{"formula": "Cu2MgSiTe4", "sg": "I-42m", "xc": "HSEsol", "formation energy [eV atom⁻¹]": -0.40}
{"formula": "CaScPd2", "sg": "P4/mmm", "xc": "r2SCAN, quasi-harmonic to first order", "average linear CTE at 300 K (r2SCAN) [×10⁻⁶ K⁻¹]": 15.6, "average linear thermal expansion coefficient from 300 to 1000 K calculated with r2SCAN [×10⁻⁶ K⁻¹]": 16.1, "thermodynamic Gruneisen parameter γth at T = 300 K from the r2SCAN meta-GGA": 1.772, "thermal pressure coefficient αK_T at 300 K calculated with r²SCAN [MPa/K]": 3.61}